- the reaction Al(CH3CH(CH2)CH3)2(Cp)* → Al(CH3CH(CH2)CH3)(Cp)* + CH3CH(CH2)CH3* on Al/Ir-terminated IrAl(110): RPBE//rev-vdW-DF2 (remark: this method puts whole depositions too far uphill) energy change of the surface reaction, each species adsorbed on its own -0.71 eV
- dissociation of adsorbed AlH(CH3)2 into adsorbed AlH(CH3) and CH3 on the Al-terminated Al3Ta(110) surface: r2SCAN+rVV10//rev-vdW-DF2 (remark: this method puts whole depositions too far uphill) energy change of the surface reaction, each species adsorbed on its own 0.41 eV
- amorphous HfO2 with 6.7 OH per nm², reaction O-H* + HfCl4 → O-HfCl3* + HCl at a full inhibitor layer of butylphosphonic acid (bound by BuPO3H2 + OH* → PC4H10O3* + H2O; 3.3 per nm²), 1.19 nm² cell: optB88-vdW//r2SCAN+rVV10 (remark: not checked against measurements; one patch of a glass that a learned potential made) reaction energy from the separated reactants to the adsorbed products -0.53 eV, ΔE, separated reactants → separated products -0.72 eV
- the reaction CH3CH(CH3)O* → CH3C(CH3)O* + H* on Ru(0001): RPBE//rev-vdW-DF2 (remark: not checked against measurements) energy change of the surface reaction, each species adsorbed on its own 0.39 eV
- the reaction BC* → B* + C* on Ir(111): RPBE//rev-vdW-DF2 (remark: not checked against measurements) energy change of the surface reaction, each species adsorbed on its own -0.28 eV
- reaction AlCpCl* → AlCl* + (Cp)* on Al-terminated Al3Ti(110): RPBE//rev-vdW-DF2 (remark: this method puts whole depositions too far uphill) energy change of the surface reaction, each species adsorbed on its own 0.27 eV
- acac ligand loss from adsorbed Rh(acac)(CO) to give Rh(CO)* and acac* on Rh(211), acac: acetylacetonate: optB88-vdW//rev-vdW-DF2 (remark: this method puts whole depositions too far uphill) energy change of the surface reaction, each species adsorbed on its own -0.09 eV
- reaction PhMe* + O* → cyclo[C(CH2)CHCHCHCHCH]* + OH* on Mo(110): RPBE//rev-vdW-DF2 (remark: not checked against measurements) energy change of the surface reaction, each species adsorbed on its own 0.58 eV